First-principles data

When TiW₄ (space group No. 12) is calculated with GGA-PBE, the density of electronic states g(E) within roughly 0.2 eV on either side of the Fermi level is 0.620 states/eV per atom.